## RhNiSi4 in R-3m
r2SCAN+rVV10 results
volume: 13.9 Å³/atom

## BaSr₇Pd₂Au₆ in Fmm2, #42
DFT (PBEsol) results
volume: 28.3 Å³/atom

## WTlO4 in Cmmm
r2SCAN meta-GGA results
volume: 14.0 Å³/atom

## half-Heusler ZrIrAs in F-43m
r2SCAN meta-GGA results
volume: 19.1 Å³/atom

## Ga2Se2S3 in Cm
HSE06 hybrid DFT results
volume: 23.7 Å³/atom

## NiCo₃B₂ in Fmm2, #42
MACE-MPA-0 (machine-learned potential) results
volume: 8.7 Å³/atom

## ZrPtSSe3 in Pm
PET-OMAD-S+D3(BJ) (machine-learned potential) results
volume: 19.9 Å³/atom

## U2Pt2Sn in P4/mbm
DFT (PBEsol) results
volume: 21.2 Å³/atom